Computed values

Calculations on the (112) surface of W3Si4 [I4/mmm] with r2SCAN yield a surface energy of 2.62 J/m2.

Calculations on Al4Cr4V3Nb(01-13) [P-3m1, No. 164] with r2SCAN yield a surface energy of 2.21 J/m2.

With r2SCAN, we obtain for CdAu(100) [P2_13, No. 198] a surface energy of 0.64 J/m2.

Calculations on MoCrO3(01-12) [R-3, No. 148] with r²SCAN+U yield a surface energy of 1.57 J/m2.

Calculations on NaOH·H2O(110) [C2/m, No. 12] with r²SCAN+rVV10 (remark: perhaps lowered by a distortion) yield a surface energy of 0.22 J/m2.

With r²SCAN+rVV10, we obtain for perovskite lanthanum tantalum oxynitride(121) [Imma, No. 74] a surface energy of 1.65 J/m2.

With PBEsol, we obtain for the (001) surface of ScMoFeRu3Ga2 [Cmme] a surface energy of 2.18 J/m2.

Calculations on SnHfSe3(0001) [R3m, No. 160] with r²SCAN+rVV10 yield a surface energy of 0.15 J/m2.

With r2SCAN, we obtain for IrRhMn2(021) [Cmmm, No. 65] a surface energy of 2.22 J/m2.

With r²SCAN+U, we obtain for ramsdellite manganese dioxide(101) a surface energy of 1.00 J/m2.

Calculations on AlYB4(001) [Cmmm, No. 65] with r2SCAN yield a surface energy of 1.96 J/m2.

Calculations on MoMg3N4(110) [Pmn2_1, No. 31] with r2SCAN yield a surface energy of 1.28 J/m2.

With r²SCAN+rVV10, we obtain for PdCr4(103) [I4/mmm, No. 139] a surface energy of 2.35 J/m2.

With r2SCAN, we obtain for the (111) facet of Ba2CuHgO4 (Hg1201) [P4/mmm, No. 123] a surface energy of 0.73 J/m2.

With r2SCAN, we obtain for the (101) surface of K3VO4 [I-42m] a surface energy of 0.24 J/m2.

With r2SCAN, we obtain for Ir5Fe(111) [Cmmm, No. 65] a surface energy of 2.78 J/m2.

With r2SCAN, we obtain for AlCo4Fe2Ge(113) [P4/mmm, No. 123] a surface energy of 2.51 J/m2.

With r2SCAN, we obtain for the (0001) surface of Nb6Mn6ZnGaSi4 [P3] a surface energy of 2.29 J/m2.

Calculations on the (001) surface of WB4 [Immm] with r2SCAN yield a surface energy of 2.64 J/m2.

With r2SCAN, we obtain for the (100) surface of GaTiTaO6 [P-421m] a surface energy of 1.13 J/m2.

Calculations on WNa2S4(100) [Fd-3m, No. 227] with r2SCAN yield a surface energy of 0.20 J/m2.

Calculations on Cr23C6-type Al3Co20B6(110) with r2SCAN yield a surface energy of 2.53 J/m2.

With r²SCAN+U, we obtain for MoCrF6(11-20) [R-3, No. 148] a surface energy of 1.20 J/m2.

With r2SCAN, we obtain for Ir4Mn3Ge(20-25) [R-3m, No. 166] a surface energy of 2.01 J/m2.

Calculations on NiCoMg(013) [Imma, No. 74] with r2SCAN yield a surface energy of 1.83 J/m2.

Calculations on Sn3InSb(01-12) [R-3m, No. 166] with r²SCAN+rVV10 (remark: perhaps lowered by a distortion) yield a surface energy of 0.69 J/m2.

With r2SCAN, we obtain for MnAg2CO2F5(001) [P-1, No. 2] a surface energy of 0.11 J/m2.

Calculations on the (101) surface of Ca5LaCo6N6 [C222] with r2SCAN yield a surface energy of 1.49 J/m2.

With r2SCAN, we obtain for the (001) facet of Th2Se3 (thorium sesquiselenide) [P4_2/nmc, No. 137] a surface energy of 0.55 J/m2.

With r²SCAN+rVV10, we obtain for Nb3FeCo2Te6(2-1-13) [P31m, No. 157] (remark: may be polar) a surface energy of 0.87 J/m2.

Calculations on the (110) facet of Mn2P (dimanganese phosphide) [Fm-3m, No. 225] with r2SCAN yield a surface energy of 1.40 J/m2.

With r2SCAN, we obtain for AlPtSi(331) [F-43m, No. 216] a surface energy of 1.48 J/m2.